Co5Ga6 (space group Immm) by r²SCAN → formation energy -0.19 eV per atom